Calculated properties

DD-RSH-CAM predicts that substitutional Mo on the vanadium site in lanthanum vanadium oxide LaV₃O₉ (P2₁/m) (Wyckoff 4f, x = 0.44, y = 0.57, z = 0.3) has a (0/+) defect level above the top of the valence band of 3.62 eV and a (0/+) defect level below the bottom of the conduction band of 2.05 eV.
r2SCAN with HSE06 band edges gives Ca on Sc's site in Ca2ScSbO6 (P21/c) a (−/0) defect level above the top of the valence band of 1.07 eV and a (−/0) defect level below the bottom of the conduction band of 4.71 eV.
DD-RSH-CAM predicts that a Hg-on-S antisite defect in magnesium mercury sulfide Mg₂HgS₃ (Fdd2) (16b (0.01, 0.42, 0.88)) (remark: further charges may be stable) has a (0/2+) defect level above the top of the valence band of 2.57 eV, a (0/2+) defect level below the bottom of the conduction band of 0.92 eV, a (2−/0) defect level above the top of the valence band of 3.28 eV and a (2−/0) defect level below the bottom of the conduction band of 0.21 eV.
r2SCAN with HSE06 band edges gives a native O interstitial in lanthanum yttrium rhodium oxide La₂YRhO₆ (P2₁/c) (remark: further charges may be stable) a (2−/0) defect level above the top of the valence band of 1.48 eV and a (2−/0) defect level below the bottom of the conduction band of 2.15 eV.